Compound	Case	Theory	Remark	Result
gaseous YMeCl2⁻	doublet, anion of: dichloro(methyl)yttrium	ωB97X-D3(BJ)	-	internuclear separation R(Y–C) 2.363 Å; centre-to-ligand Y–Cl distance 2.519 Å; narrowest C–Y–Cl angle 108 degrees; largest angle subtended at Y by C and Cl 109 degrees; θ_Cl-Y-Cl 115 degrees
gaseous YMe	name: methylyttrium	ωB97X-D3(BJ)	-	internuclear separation R(Y–C) 2.260 Å
gaseous YCp	name: (cyclopentadienyl)yttrium	ωB97X-D3(BJ)	a ground state's spin is unsure	centre-to-ligand Y–C distance 2.607 Å